Crystal & Theory & Remark & Result \\
\hline
cubic Si(111) covered by cubic Al(111) & r²SCAN+rVV10 & this method failed a lab check: work of separation & interfacial work of separation 1.91 J m⁻² \\
tetragonal NbAs(001) covered by tetragonal Fe$_2$B(001) & r²SCAN+rVV10 & the work of separation and contact potential missed their lab checks & interfacial work of separation 3.42 J m⁻²; contact potential across the interface 0.85 eV \\
cubic Cu$_3$NbS$_4$(110) covered by orthorhombic CoGe$_2$(201) & r²SCAN+rVV10 & this method failed a lab check: work of separation & interfacial work of separation 0.82 J m⁻² \\
orthorhombic SrGd$_2$O$_4$(001) covered by tetragonal NbAs(001) & r²SCAN+rVV10 & this method failed a lab check: work of separation & interfacial work of separation 0.93 J m⁻² \\
cubic CdTe(110) covered by hexagonal CuS(0001) & r²SCAN+rVV10 & this method failed a lab check: work of separation & interfacial work of separation 0.30 J m⁻² \\
tetragonal Hf$_5$Te$_4$(110) covered by tetragonal NbP(001) & r²SCAN+rVV10 & the work of separation and contact potential missed their lab checks & interfacial work of separation 1.14 J m⁻²; contact potential across the interface 1.10 eV \\
rhombohedral IrF$_3$(0001) covered by trigonal SnSe$_2$(0001) & r²SCAN+rVV10 & - & interfacial work of separation 0.94 J m⁻² \\
tetragonal InGaP$_2$(112) [zincblende (110)] covered by rhombohedral BiFeO$_3$(11$\bar{2}$0) & r²SCAN+rVV10 & - & interfacial work of separation 1.21 J m⁻²; interface dipole potential step ΔV -0.92 eV \\
cubic ZnAl$_2$O$_4$(111) covered by orthorhombic Ge$_2$ON$_2$(110) & r²SCAN+rVV10 & - & interfacial work of separation 2.05 J m⁻²; interface dipole potential step ΔV -0.23 eV \\
Pn-3m SiC2N4(100) on P42/mnm ZnSb2O6(100) & r²SCAN+rVV10 & - & interfacial work of separation 0.98 J m⁻² \\
Ia-3 In2O3(100) on I4/mmm SrO2(001) & r²SCAN+rVV10 & - & interfacial work of separation 0.63 J m⁻²; interface dipole potential step ΔV 1.87 eV \\
I-43d Bi4Si3O12(110) on R-3c IrF3(10-14) & r²SCAN+rVV10 & - & interfacial work of separation 1.85 J m⁻² \\
Mo$_2$C(101) (ζ-Fe2N type)/La(001) interface & r²SCAN+rVV10 & this method failed its lab check & interfacial work of separation 3.22 J m⁻²; work of adhesion W$_{ad}$ (at most 2γ_metal) 1.78 J m⁻²; Young–Dupré contact angle 0 deg \\
trigonal BiPO$_4$(0001) covered by cubic Si(111) & r²SCAN+rVV10 & - & interfacial work of separation 1.72 J m⁻²; interface dipole potential step ΔV -0.37 eV \\
tetragonal NbP(001) covered by cubic Ta(100) & r²SCAN+rVV10 & the work of separation and contact potential missed their lab checks & interfacial work of separation 4.97 J m⁻²; contact potential across the interface -0.69 eV \\
hexagonal Zr$_2$N$_2$S(0001) covered by SiC(111)B [F$\bar{4}$3m] & r²SCAN+rVV10 & - & interfacial work of separation 1.45 J m⁻²; shortest interfacial contact distance 1.74 Å; interface dipole potential step ΔV 0.70 eV \\
P4/nmm BiOI(001) on Fd-3m ZnRh2O4(100) & r²SCAN+rVV10 & - & interfacial work of separation 0.62 J m⁻²; interface dipole potential step ΔV -0.41 eV \\
rhombohedral CaCO$_3$(0001) covered by cubic BN(111)B & r²SCAN+rVV10 & - & interfacial work of separation 1.87 J m⁻²; shortest interfacial contact distance 1.49 Å; interface dipole potential step ΔV 2.84 eV \\
orthorhombic Cu$_3$Al(100) covered by cubic PdSb$_2$(111) & r²SCAN+rVV10 & the work of separation and contact potential missed their lab checks & interfacial work of separation 2.00 J m⁻²; contact potential across the interface -0.32 eV \\
cubic CdTe(110) covered by orthorhombic SrSnO$_3$(001) & r²SCAN+rVV10 & - & interfacial work of separation 0.60 J m⁻²; interface dipole potential step ΔV -0.43 eV \\
cubic NbFeSb(110) covered by cubic Y$_3$Al$_5$O$_{12}$(110) & r²SCAN+rVV10 & - & interfacial work of separation 1.80 J m⁻²; interface dipole potential step ΔV -0.86 eV \\
cubic Ca$_2$Ta$_2$O$_7$(110) covered by monoclinic Cu$_6$Sn$_5$(001) & r²SCAN+rVV10 & this method failed a lab check: work of separation & interfacial work of separation 0.57 J m⁻² \\
tetragonal TaO$_2$(100) covered by monoclinic Ni$_3$Sn$_4$(100) & r²SCAN+rVV10 & the work of separation and contact potential missed their lab checks & interfacial work of separation 1.10 J m⁻²; contact potential across the interface -0.13 eV \\
hexagonal AlN(11$\bar{2}$0) covered by orthorhombic HfSi$_2$(010) & r²SCAN+rVV10 & this method failed a lab check: work of separation & interfacial work of separation 2.97 J m⁻² \\
trigonal GeO$_2$(10$\bar{1}$1) covered by cubic RuSi(100) & r²SCAN+rVV10 & - & interfacial work of separation 1.76 J m⁻²; interface dipole potential step ΔV -0.65 eV \\
SiO$_2$(001) [P4$_1$2$_1$2] covered by orthorhombic Ni$_2$Si(001) & r²SCAN+rVV10 & this method failed a lab check: work of separation & interfacial work of separation 1.26 J m⁻² \\
cubic Mg$_2$Ge(111) covered by cubic PtAl(111) & r²SCAN+rVV10 & this method failed a lab check: work of separation & interfacial work of separation 2.02 J m⁻² \\
TiO$_2$(110) (rutile structure)/Pd(111) interface & r²SCAN+rVV10 & this method failed a lab check: a work of adhesion's change between two substrates & interfacial work of separation 0.84 J m⁻²; work of adhesion W$_{ad}$ (at most 2γ_metal) 0.84 J m⁻²; Young–Dupré contact angle 124 deg \\
orthorhombic Sc$_2$Te$_3$(001) covered by cubic Cu$_2$O(110) & r²SCAN+rVV10 & - & interfacial work of separation 1.11 J m⁻²; interface dipole potential step ΔV 0.25 eV \\
monoclinic ZrS$_3$(001) covered by monoclinic ZnSiO$_3$(100) & r²SCAN+rVV10 & - & interfacial work of separation 0.33 J m⁻² \\
P21/c XeF4(10-2) on I4mm Pb2ZrTiO6(100) [perovskite (110)] & r²SCAN+rVV10 & - & interfacial work of separation 1.91 J m⁻²; interface dipole potential step ΔV 2.60 eV \\
P-43m Cu3NbSe4(100) on R-3m NaInSe2(10-14) & r²SCAN+rVV10 & - & interfacial work of separation 0.52 J m⁻²; interface dipole potential step ΔV 0.59 eV \\